Simulation summary

Mn$_{5}$Fe$_{2}$H$_{13}$ [P$\bar{3}$1c]; r²SCAN; formation energy per atom: -0.07 eV/atom
BeAlSiO$_{3}$N [P2$_{1}$/m]; GGA-PBEsol; formation energy per atom: -2.48 eV/atom